DFT results

BEEF-vdW on rescaled rev-vdW-DF2 geometries gives Nb_Si in TiSi2(111) (C54 phase, Si termination, depth 4.4 Å) (indexed with a < b < c) (remark: the same calculation in rev-vdW-DF2 missed its lab check on pure metals; the clean surface is partly reconstructed) a substitution energy (Nb taken from solid Nb, Si returned to solid Si) of 1.47 eV.

HISS gives Tc on Si's site in zinc-blende SiGe in F-43m (an ordered alloy, net spin 1 μB at charge 0 and 0 μB at charge -1) (remark: this method missed its lab check) a transition level above valence band (0/-1) of 0.69 eV and a transition level below conduction band (0/-1) of 0.67 eV.

CCSD(T)//ωB97X-D3(BJ) gives the gas-phase dissociative electron attachment e⁻ + GeMe(NMe2) → Ge(NMe2) + CH3⁻ (remark: not checked against measurements) a thermochemical threshold energy at 0 K of 2.67 eV.

r2SCAN+rVV10 gives the reaction Sn (adatom) + Si (top layer) → Sn (top layer) + Si (adatom) (an adatom's exchange into the top layer) on 2×1-reconstructed clean Si(001) surface at −3.0% biaxial in-plane strain (cell cross-section 2.22 nm² parallel to the surface) a zero-point correction to the activation barrier of -0.03 eV and a zero-point correction to the reaction energy of 0.00 eV.

DFT (LDA) gives polar orthorhombic (Pca21) HfO2 with Ti on 6.25% of the cation sites ((001) film at -2% biaxial strain, one quasi-random Hf30Ti2O64 cell, uniform polarization reversal with oxygen crossing the cation planes, through Pbcm) (remark: the same calculation in r2SCAN+rVV10 missed its lab check; real films switch at far lower fields) an intrinsic coercive field from the path's steepest slope (forward) of 20.7 MV/cm and an intrinsic coercive field from the path's steepest slope (backward) of 20.5 MV/cm.

DFT-PBEsol gives polar Pca2₁ ZrO2 containing Ni on 9.38% of cation sites together with compensating O-site vacancies on 4.69% of O sites (fully relaxed Zr29Ni3O61 supercell, one special quasi-random structure) (remark: not checked against measurements) a lattice constant a of 5.204 Å, a lattice constant b of 5.060 Å and a lattice constant c of 5.073 Å.

rev-vdW-DF2 gives CCCCC(a) → CCCC(a) + C(a), CoSi(100), Co/Si termination (remark: this method missed its lab check; the saddle has no imaginary mode on a rigid slab; the barrier may be too low, as DFT didn't follow the whole path) an activation barrier from the adsorbed reactant of 1.48 eV.

DFT-r2SCAN predicts that aluminum replacing silicon in sinoite (Si2N2O) (total magnetization (μB): 1 for q = 0, 0 for q = -1) has a mass-weighted displacement ΔQ between the charge states (0/-1) of 0.68 amu^½ Å and a largest displacement of an atom between the charge states (0/-1) of 0.06 Å.

RPBE on rescaled r2SCAN geometries predicts that a freestanding 1.19 nm (101) film of MoSi2 in I4/mmm (12-atomic-layer slab, both surfaces Si-terminated, unrelaxed spacing of 0.99 Å to the subsurface Mo layer, T = 300 K, transport along [1-1-1]) (remark: not checked against measurements) has a ballistic conductance per width (Fermi level shifted by -0.2 eV) of 6.62 G₀/nm, a ballistic conductance per width (Fermi level shifted by -0.1 eV) of 6.67 G₀/nm, a ballistic conductance per width (Fermi level shifted by +0.1 eV) of 5.71 G₀/nm and a ballistic conductance per width (Fermi level shifted by +0.2 eV) of 4.63 G₀/nm.

r2SCAN+rVV10 predicts that the reaction RuO4 → RuO3* + O* at a full inhibitor layer of trimethylamine (bound by NMe3 → C3H8N* + ½ H2; 3.2 per nm²) on clean Ru(0001) (cell footprint 1.57 nm²) (remark: not checked against measurements; from a constrained structure, not a true saddle) has a transition-state energy (relative to the separated reactants) of -4.57 eV and a shift of the transition-state energy by the inhibitor (inhibited less uninhibited surface, each at its best site) of 0.69 eV.

ωB97M-V/SMD//B3LYP-D4 gives the SiO2 cluster model Si(OH)3-OSiH3 in the intermediate state of its Si–O bond-breaking reaction with NH3 in water (3 further explicit waters, etchant at 1 mol/L, associative path; at this point: adduct) a Si-O Wiberg bond order (bond to the leaving group) of 0.59, an intrinsic atomic orbital charge on the central Si of 1.85 e, an intrinsic atomic orbital charge on the leaving O of -1.04 e and a Si-N Wiberg bond order (new bond) of 0.40.

rev-vdW-DF2//r2SCAN+rVV10 gives the reaction Mo(C6H6)2 → C12H11Mo* + H* (by C-H scission) at a full inhibitor layer of acetic acid (bound by AcOH → C2H3O2* + ½ H2; 7.4 per nm²) on clean W(110) (cell footprint 1.48 nm²) (remark: not checked against measurements; a structure isn't fully relaxed; from a constrained structure, not a true saddle; the inhibitors move aside, over an unknown barrier) a transition-state energy (relative to the separated reactants) of 6.76 eV and a shift of the transition-state energy by the inhibitor (inhibited less uninhibited surface, each at its best site) of 9.95 eV.

r2SCAN+rVV10 predicts that acetylacetone (enol) adsorbed on GaN(0001), with OH on three in four of the top Ga atoms and H2O on the rest (molecularly adsorbed at 0.95 per nm²) (remark: the slab has an unscreened polarization field; the surface is metastable, as it has a lower form) has a shortest hydrogen bond (O-H···O, from the surface's H to the acceptor) of 1.95 Å and a largest change in O-H bond length on adsorption of -0.010 Å.

scalar-relativistic r2SCAN gives the P + Ar system (two neutral atoms in free space) (classical trajectories on the repulsive branch of the lowest potential curve found, P impinging on stationary Ar, laboratory impact energy) (remark: not checked against measurements) a nuclear stopping cross section (at 178 eV) of 294 eV Å², a nuclear stopping cross section (at 533 eV) of 487 eV Å², a nuclear stopping cross section (at 1775 eV) of 696 eV Å² and a nuclear stopping cross section (at 5326 eV) of 891 eV Å².

transition-state theory on optB88-vdW//r2SCAN+rVV10 predicts that methoxo(methyl)bis(methylcyclopentadienyl)hafnium adsorbed on a full inhibitor layer of acetylacetone (enol) (bound by Hacac + OH* → C5H7O2* + H2O; 3.3 per nm²) on OH-terminated amorphous HfO2 (6.7 OH nm⁻²) (A = 1.19 nm², P = 10 Pa) (remark: not checked against measurements; one patch of a glass that a learned potential made; with estimated vibrations) has a log10 of the equilibrium fractional coverage by the intact molecule, ignoring reactions (250 °C) of -6.1.

r2SCAN + Boltzmann transport with a constant mean free path gives InTaSe2 in P-6m2 (DFT-r2SCAN optimised crystal structure) (remark: this method missed its lab check; the lattice has imaginary phonons at 295 K in one or more functionals; a component's sign depends on the scattering that is assumed) an ordinary weak-field Hall coefficient at 295 K (negative if electron-like) (field along a) of 7.23 ×10⁻¹⁰ m³/C, an ordinary weak-field Hall coefficient at 295 K (negative if electron-like) (field along c) of 1.03 ×10⁻¹⁰ m³/C and an ordinary weak-field Hall coefficient at 295 K (negative if electron-like) (averaged over directions) of 5.16 ×10⁻¹⁰ m³/C.

r2SCAN-D4//PBE0-D3(BJ) gives the gas-phase reaction RuH2(PF3)4 → RuH(PF3)4 + H (remark: not checked against measurements) a reaction enthalpy at 298 K of 307.7 kJ/mol.

transition-state theory on ωB97M-V//r2SCAN+rVV10 predicts that (1,3-cyclohexadiene)(p-cymene)ruthenium adsorbed on a full inhibitor layer of acetic acid (bound by AcOH + OH* → C2H3O2* + H2O; 0.7 per nm²) on methylated a-SiO2 (SiOCH model) with 2.8 Si-CH3 and 1.4 OH per nm² (cell footprint 1.45 nm²) (remark: not checked against measurements; one patch of a glass that a learned potential made; the slab may have a lower form; with estimated vibrations) has a Arrhenius activation energy of molecular desorption (250 °C) of 0.78 eV, a log10 of the rate constant of molecular desorption in s⁻¹ (150 °C) of 9.7, a log10 of the rate constant of molecular desorption in s⁻¹ (250 °C) of 11.5 and a log10 of the rate constant of molecular desorption in s⁻¹ (350 °C) of 12.6.

rev-vdW-DF2 predicts that C adatom on a freestanding InSe monolayer (remark: the same atoms are lower as another defect; such values missed their lab check) has a transition level above valence band (0/-1) of 1.58 eV, a transition level below conduction band (0/-1) of -0.12 eV and a transition level relative to the vacuum level (0/-1) of -4.57 eV.

r2SCAN-D4/SMD//B3LYP-D4 with 12 explicit outer waters gives the aqueous equilibrium [ZnCl(H2O)5]⁺ + Cl⁻ ⇌ [ZnCl2(H2O)2] + 3 H2O (remark: the same calculation in ωB97M-V/SMD missed its lab check; the method's mean absolute error on like measurements is 1.9 log units) a log10 of the binding constant at 25 °C of 1.0.

DFT-r2SCAN gives the recoil ejection of Se from the surface of one-layer-thick 2D WSe2 (kick 25° from the outward normal at a random open azimuth to the Se atom, which has 3 Se-W bonds to the surface and is outermost, 1.51 nm² cell at 0 K) a mean length of its Se-W bonds to the surface (before the kick) of 2.53 Å, a Bader charge of the kicked Se (before the kick) of -0.50 e and a mean Bader charge of the W bonded to it (before the kick) of 0.99 e.

harmonic transition-state theory on RPBE//rev-vdW-DF2 predicts that the reaction CH3CCH2N(CH3)CH3* → N(CH3)2* + CH3CCH2* on Ni/Si-terminated NiSi(111) has a log10 of the forward rate constant in s⁻¹ (200 °C) of 6.0, a log10 of the forward rate constant in s⁻¹ (300 °C) of 7.5, a log10 of the forward rate constant in s⁻¹ (400 °C) of 8.6 and a log10 of the backward rate constant in s⁻¹ (300 °C, per site at unit coverages) of -6.7.

r2SCAN-D4//ωB97X-D3(BJ) predicts that the gas-phase ion-pair formation e⁻ + As(NMe2) → As⁻ + NMe2⁺ + e⁻ (remark: not checked against measurements; a ground state's spin is unsure; the ion is taken intact, though it has a lower isomer) has a thermochemical threshold energy at 0 K of 9.91 eV.

optB88-vdW//rev-vdW-DF2 predicts that MoO(OH)(a) → MoO(a) + OH(a) on the molybdenum (110) surface (remark: this method puts whole depositions too far uphill) has a reaction energy (each species adsorbed separately) of 0.16 eV.